First-principles data

Q: What does r2SCAN give for Ni1 Ru1 in P4/mmm?
A: The mean density of states in a window of roughly ±0.2 eV centred on EF is 1.187 states/eV per atom and the ⟨vF⟩ is 4.257 10⁵ m/s.

Task: estimate the CHGNet 0.3.0 (machine-learned potential) result for C16 Zr2Ni (+1.5% biaxial strain parallel to (100)).
Answer: elastic strain energy 1.197 meV atom⁻¹ and average in-plane stress (tensile positive) 0.613 GPa